α′-Ag₃In, +1.6% biaxial strain in the (111) plane
functional: PBE+D3(BJ)
electronic DOS in a window of about ±0.2 eV centered on the Fermi energy: 0.303 states/eV per atom
average electron speed at the Fermi level: 11.99 10⁵ m/s
mean in-plane normal stress in the tension-positive convention: 1.718 GPa

As1 Ga4 N3 (#25), +0.75% shear strain between [010] and [100]
functional: PBEsol+D3
electronic DOS in a window of about ±0.2 eV centered on the Fermi energy: 0.087 states/eV per atom